Calculated properties

HSE run on intermetallic TiNbV (space group P4/nmm), (110) slab, 4.5 Å thick layer (remark: doubtful: it includes the strain energy of another functional's geometry) finished: surface energy per unit area = 2.22 J/m^2
r²SCAN run on Sr3As2 (space group Immm), (100) surface, 9.1 Å film finished: surface energy per unit area = 0.76 J/m^2
r2SCAN+SOC run on Sc2PdCu2 (space group I4/mmm), (101) surface, 9.6 Å film (remark: doubtful: it includes the strain energy of another functional's geometry) finished: surface energy per unit area = 1.86 J/m^2
r²SCAN run on intermetallic NbRu₂Al (space group P4/mmm), (110) slab, 4.4 Å thick layer finished: surface energy per unit area = 2.41 J/m^2
HSE run on CsCuF₃ (cesium copper fluoride) (space group I4/mcm), (100) slab, 6.5 Å thick layer (remark: doubtful: it includes the strain energy of another functional's geometry) finished: surface energy per unit area = 0.21 J/m^2
optB88-vdW run on Ti4N5 (space group I4/m), (100) surface, 6.6 Å film (remark: doubtful: it includes the strain energy of another functional's geometry) finished: surface energy per unit area = 1.81 J/m^2
HSE run on MnCu₄S₅ (manganese copper sulfide) (space group I4̄), (100) slab, 12.1 Å thick layer (remark: doubtful: it includes the strain energy of another functional's geometry) finished: surface energy per unit area = 0.53 J/m^2
MS0 run on BiAlTe3 (space group P21/m), (010) surface, 8.3 Å film (remark: doubtful: it includes the strain energy of another functional's geometry) finished: surface energy per unit area = 0.19 J/m^2
r²SCAN run on intermetallic TiW (space group Cmme), (110) slab, 5.1 Å thick layer finished: surface energy per unit area = 2.86 J/m^2
HSE run on rubidium copper trifluoride (space group I4/mcm), (100) slab, 8.8 Å thick layer (remark: doubtful: it includes the strain energy of another functional's geometry) finished: surface energy per unit area = 0.22 J/m^2
GGA-PBEsol run on intermetallic Nb₃V (space group Fm3̄m), (110) slab, 4.5 Å thick layer finished: surface energy per unit area = 2.35 J/m^2
GGA-PBEsol run on hafnium lead carbide MAX phase, (112̄0) slab, 6.7 Å thick layer finished: surface energy per unit area = 2.14 J/m^2
SevenNet-0 (machine-learned potential) run on intermetallic CoPd₂ (space group Immm), (001) slab, 12.1 Å thick layer finished: surface energy per unit area = 1.41 J/m^2
r²SCAN run on Sn3BiTe4 (space group R-3m), (10-10) surface, 4.0 Å film (remark: doubtful: the cells may differ in a second way, such as a distortion that only some of them made, so their differences needn't come from the stated change) finished: surface energy per unit area = 0.27 J/m^2
MACE-MPA-0 (machine-learned potential) run on SrPb₂Te₃ (strontium lead telluride) (space group P3̄m1), (112̄0) slab, 11.5 Å thick layer finished: surface energy per unit area = 0.38 J/m^2
GGA-PBEsol run on Ba2SnGe (space group Amm2), (010) surface, 7.7 Å film finished: surface energy per unit area = 0.79 J/m^2